Simulation summary

According to DD-PBE0, an O vacancy in amorphous InGaZnO4 of low density (5.53 g/cm³) (168-atom sample no. 4, Fermi level at the conduction band minimum, against ½O2) (remark: a learned potential made the glass; not checked against measurements; corrected for the glass's own relaxation) has a formation energy of the most favorable site in the +2 charge state of 3.66 eV. According to B3LYP-D4/C-PCM with no outer waters, [Co(C4H4O5)(H2O)3] in water (octahedral, quartet, ligand bound by 1 alcohol OH and 2 carboxyl O, protonated at coordinated alcohol O; ligand, in any protonation state: L-malate) has a largest harmonic wavenumber of 3830 cm^-1. At the PBEsol + Landauer transport level, the asymmetric 44.4° grain boundary (1 -11 5)/(-1 -1 1) (Σ21) in CsCl-type RhAl (remark: the same calculation in r2SCAN missed its lab check on pure metals' clean boundaries; may not be converged) shows an area-normalized resistance of 3.41 fΩ m², an electron reflection coefficient R (mean), (1 -11 5) side incidence of 60.9 %, an electron reflection coefficient R (mean), (-1 -1 1) side incidence of 58.8 % and a Landauer conductance per unit area of 0.1754 ×10¹⁵ S/m². At the ωB97X-D3(BJ) level, the NbBr4I···AlBrI2 product complex formed by gas-phase ligand exchange between NbBr5 and AlI3 (spin singlet) shows an Al–Br distance (bond formed in the reaction) of 2.38 Å and a bond order (Mayer) of the Al–Br bond formed on going from reactants to products of 0.72. At the DFT (r2SCAN) level, an O atom (bonded to 1 Ti at 1.80 Å and 2 Hf at 2.10 to 2.50 Å; 2.8 Å from the defect's centre; 1.9 Å into the amorphous HfO2 from the electrode's outer plane) at O on N's site (in the electrode's outer plane) in a stack of amorphous HfO2 sandwiched between TiN(001) electrodes with 5.2 additional O atoms/nm² (remark: one small model of the interface; the stack has a lower, rebuilt form) shows an O Bader charge (ground state) of -1.19 e and a number of screening electrons drawn onto the core-hole atom in states within roughly 1 eV of the Fermi energy of 0.00. At the RPBE//rev-vdW-DF2 level, an adlayer of MoCp on Si-terminated hexagonal MoSi2(10-11) (surface cell area 1.78 nm²) (remark: not checked against measurements) shows a mean energy of formation per adsorbate from Mo(s), CH4(g) and H2(g) at 0.6 per nm² of 5.42 eV, a mean energy of formation per adsorbate from Mo(s), CH4(g) and H2(g) at 1.1 per nm² of 5.50 eV and a mean energy of formation per adsorbate from Mo(s), CH4(g) and H2(g) at 1.7 per nm² of 5.60 eV. According to transition-state theory with Eckart tunneling on r2SCAN-D4//ωB97X-D3(BJ), the gas-phase abstraction reaction of SiH3N(CH3)2 with OH to give SiH2N(CH3)2 and H2O (remark: overstated, as the saddle lies below the reactants) has a common logarithm of the high-pressure limiting rate coefficient in cm³ molecule⁻¹ s⁻¹ at 100 °C of -9.8, a common logarithm of the high-pressure limiting rate coefficient in cm³ molecule⁻¹ s⁻¹ at 200 °C of -10.3, a common logarithm of the high-pressure limiting rate coefficient in cm³ molecule⁻¹ s⁻¹ at 300 °C of -10.6 and a common logarithm of the high-pressure limiting rate coefficient in cm³ molecule⁻¹ s⁻¹ at 400 °C of -10.9. At the r2SCAN+rVV10//rev-vdW-DF2 level, cyclo[C(CH2CH3)(O)CHCHCHCH]* → CH3CH2C(O)CHCHCHCH* on Ru(0001) (remark: the same calculation in rev-vdW-DF2 missed its lab check) shows a forward activation barrier from the adsorbed reactant of 0.57 eV. At the DFT (PBEsol) level, the Ir_W defect in W (space group Im-3m) (remark: this method missed its lab check) shows a formation energy relative to the unstrained crystal at -1.5% hydrostatic volume strain of -41 meV, a formation energy relative to the unstrained crystal at +1.5% hydrostatic volume strain of 38 meV, a change in defect formation energy at -2% biaxial strain in the (110) plane of -84 meV, a change in defect formation energy at +2% biaxial strain in the (110) plane of 43 meV, a strain-induced shift in formation energy, uniaxial stress along [100], ε = -1% of -21 meV and a strain-induced shift in formation energy, uniaxial stress along [100], ε = +1% of 3 meV. At the HSE06 on r2SCAN geometries level, a Zn atom (bonded to 4 O; 3.42 Å from the defect) at an O vacancy (charge +2; the missing O was bonded to 2 In and 2 Zn; nearest metals Zn at 2.1 Å, In at 2.1 Å, In at 2.5 Å, Zn at 2.7 Å and Zn at 3.3 Å) in amorphous In-Ga-Zn-O (In:Ga:Zn = 1:1:2) (remark: such values missed their lab check; a learned potential made the glass) shows a ⁶⁷Zn C_Q of 28.8 MHz. At the r2SCAN with half a core hole level, an O atom (neighbours Ga at 1.82 Å (which has 4 O), Zn at 1.95 Å (4 O), Zn at 1.99 Å (4 O); 2.77 Å from the defect) at an O vacancy (charge +2; the missing O was bonded to 1 In, 2 Ga and 1 Zn; nearest metals Zn at 2.3 Å, In at 2.6 Å, Ga at 2.8 Å, Ga at 2.9 Å and Ga at 3.1 Å) in amorphous In-Ga-Zn-O (In:Ga:Zn = 1:3:6) (1 eV broadening, energies calibrated against the measured ZnO peak) (remark: such values missed their lab check; a learned potential made the glass) shows an O K-edge absorption onset at a cross section of 0.25 Mb of 531.95 eV, a center of gravity of the O K-edge absorption from 528 to 548 eV of 538.66 eV, an energy position of peak 1 of 3 in the O K-edge X-ray absorption near-edge structure of 536.2 eV, an O K-edge absorption peak energy (2nd of 3 peaks) of 537.5 eV and an O K-edge XAS peak energy E_peak (3rd of 3) of 543.1 eV. At the HSE06-D3//r2SCAN+rVV10 level, H2S adsorbed on Si(100)-(2×1), with one OH and one H on each dimer, and every OH on the same side of the row (coverage 0.85 per nm², intact) (remark: not checked against measurements) shows an E_slab+ads − E_slab − E_ads,free of -0.47 eV. At the HSE06 + Boltzmann transport with a constant relaxation time level, Li2LaTa2O7 (space group I4/mmm) (r2SCAN structure) (remark: the same calculation in r2SCAN missed its lab check on Hall coefficients for a constant mean free path; the mean Hall coefficient's sign depends on the scattering that is assumed; so anisotropic that a polycrystal's value can lie far from the mean; numerically unsure, as it hardly conducts in one direction) shows an ordinary low-field Hall coefficient RH for B ∥ a at 295 K (negative for electrons) of 5.48 ×10⁻¹⁰ m³/C, an ordinary Hall coefficient R0 in the low-field limit (T = 295 K, H ∥ c, negative for electrons) of -8.70 ×10⁻¹⁰ m³/C and an ordinary ⟨RH⟩ (295 K, B → 0, orientation average) of 0.754 ×10⁻¹⁰ m³/C. According to r2SCAN on HSE06 geometries, the N_i–N_i center in wurtzite GaN (space group P6_3mc) (charge +1, spin 1/2, about C1 symmetry, nucleus: Ga with 4 N at 1.91 to 1.95 Å, 2.73 Å from the atom with the most spin) has a ⁶⁹Ga quadrupolar coupling constant CQ of 14.0 MHz and a Voronoi spin population of the atom of 0.015 electrons. According to r2SCAN+rVV10, the reaction C6H11* + H2O → C6H12O + H* at a full inhibitor layer of 3-hexyne (bound by hexyne + H* → C6H11*; 2.8 per nm²) on Cu2O(100) with 5.6×10¹⁴ cm⁻² bridging OH (copper native oxide model) (1.43 nm² supercell) (remark: this method missed its lab check on layers' densities and losses) has an energy change of reaction from isolated reactants to adsorbed products of -0.55 eV, an energy of the separated products relative to the separated reactants of 1.46 eV, an annealed-surface reaction energy, separated reactants to separated products of 0.56 eV and a gaseous product desorption energy of 2.01 eV. At the r2SCAN+rVV10 level, SOCl2 adsorbed at the hydroxylated (001) surface of anatase TiO2, with a terminal OH density of 4.7 nm⁻² (coverage 0.78 × 10¹⁴ cm⁻², molecular state) (remark: the real surface's reconstruction is left out) shows an adsorbate net charge from Bader analysis of 0.00 e and a VL shift upon adsorption of 0.13 eV. According to ωB97M-V//ωB97X-D3(BJ), an intermediate minimum on the potential energy surface for the gas-phase ligand exchange RuCl2(CO)3 + AlH3 → RuHCl(CO)3 + AlH2Cl (on the singlet surface, new bonds made with the old ones still present) (remark: not checked against measurements) has a H_rel (298 K, separated reactants as zero) of -252.0 kJ mol⁻¹. According to ωB97M-V//ωB97X-D3(BJ), dissociative electron capture by AlBr to give Al + Br⁻ in the gas phase (remark: not checked against measurements) has a thermochemical reaction threshold ΔE(0 K) of 1.30 eV. According to RPBE, a supported Pt_5 cluster on bare TiN(100) (non-reacted adsorption configuration) (remark: the same calculation in r2SCAN+rVV10 missed its lab check; a larger cell may hold a lower, longer shape) has an energy of the heaped or upright form less the flat-lying form of 0.01 eV. According to r2SCAN+rVV10, a 4-atom Mo cluster on hydroxylated monoclinic HfO2(-111), with 2.3 terminal OH and 2.3 bridging OH per nm² (remark: this method missed its lab check; reactions weren't searched for, so a lower one may exist) has an energy of the configuration with broken surface bonds relative to the lowest-energy intact one of -1.37 eV. At the PBEsol ΔSCF on r2SCAN+rVV10 geometries level, an O atom (bonded to H, and to 3 Mo of the surface) of intact adsorbed OH on Mo(110) surface with a 1/2 ML (2×1) oxygen overlayer in threefold sites (coverage = 0.89/nm2) (remark: not checked against measurements) shows an EB(O 1s) + Φ(adsorbate-free surface) − EB(O 1s of O bonded to 2 H in gas-phase H2O) of -2.50 eV. According to CCSD(T)//ωB97X-D3(BJ), the gas-phase bond fission of IO2 yielding IO + O (remark: not checked against measurements) has a dissociation energy at 0 K of 2.53 eV. At the ωB97M-V//ωB97X-D3(BJ) level, gaseous Ir(OAc) (name: (acetato)iridium) (remark: a ground state's spin is unsure) shows an anion energy change on relaxation from the neutral geometry (with rearrangement) of -0.38 eV. At the r2SCAN-D4//ωB97X-D3(BJ) level, the gas-phase ion-pair formation e⁻ + PH(OH) → P(OH)⁺ + H⁻ + e⁻ (remark: not checked against measurements) shows a thermochemical reaction threshold ΔE(0 K) of 10.97 eV.